{"formula": "Ba3NiO4", "sg": "R-3", "case": "(01-15) surface", "xc": "r2SCAN+U", "remark": "perhaps lowered by a distortion", "specific surface energy [J m⁻²]": 0.70}
{"formula": "FePt6Zn", "sg": "P4/mmm, #123", "case": "(1 1 1) slab", "xc": "DFT-r2SCAN", "specific surface energy [J m⁻²]": 1.93}
{"formula": "Mn2Nb", "sg": "P63/mmc, #194", "case": "(11-20) slab", "xc": "DFT-r2SCAN", "specific surface energy [J m⁻²]": 2.18}
{"formula": "Fe3Rh", "sg": "P-6m2, #187", "case": "(10-11) slab", "xc": "DFT-r2SCAN", "specific surface energy [J m⁻²]": 2.03}